Calculated properties

Calculations on perovskite (SrZrO3)_8 containing 1 Zr-site Zn and 2 Sr-site La (minimum-energy configuration among those examined, symmetry P1, at zero applied stress) with r2SCAN+rVV10 (remark: not checked against measurements) yield a mean Sr–X distance (X = bonded atom) of 2.652 Å, a shortest Sr–X bond (X = any bonded atom) of 2.457 Å, an effective coordination number of Sr of 7.4, a max. Sr displacement from ideal site of 0.31 Å, a mean La–X distance (X = bonded atom) of 2.551 Å and a shortest La–X bond (X = any bonded atom) of 2.363 Å.
With r2SCAN+rVV10, we obtain for a perovskite (SrHfO3)_8 cell with In occupying 1 and Ta occupying 1 of the Hf positions (lowest-energy arrangement identified, zero stress, space group P-1) (remark: not checked against measurements) a mean Sr–X distance (X = bonded atom) of 2.685 Å, a shortest Sr–X bond (X = any bonded atom) of 2.471 Å, an effective coordination number of Sr of 8.2, a max. Sr displacement from ideal site of 0.22 Å, a mean Hf–X distance (X = bonded atom) of 2.076 Å and a shortest Hf–X bond (X = any bonded atom) of 2.039 Å.
Calculations on the RP-type layered perovskite Sr4Zr3O10 (biaxially strained (001) film, ε = -2%, space group P21/c) with r2SCAN+rVV10 (remark: not checked against measurements; the Ruddlesden-Popper cell can't hold tilts that may lower it) yield a mean Sr–X distance (X = bonded atom) of 2.624 Å, a shortest Sr–X bond (X = any bonded atom) of 2.454 Å, an effective coordination number of Sr of 6.9, a max. Sr displacement from ideal site of 0.17 Å, a mean Zr–X distance (X = bonded atom) of 2.082 Å and a shortest Zr–X bond (X = any bonded atom) of 2.058 Å.
With r2SCAN+rVV10, we obtain for perovskite SrHfO3 with 1 Zn substituting for Hf and 1 O vacancy per 8 formula units (minimum-energy configuration among those examined, symmetry P1, at zero applied stress) (remark: not checked against measurements) a mean Sr–X distance (X = bonded atom) of 2.687 Å, a shortest Sr–X bond (X = any bonded atom) of 2.495 Å, an effective coordination number of Sr of 8, a max. Sr displacement from ideal site of 0.22 Å, a mean Hf–X distance (X = bonded atom) of 2.065 Å and a shortest Hf–X bond (X = any bonded atom) of 1.889 Å.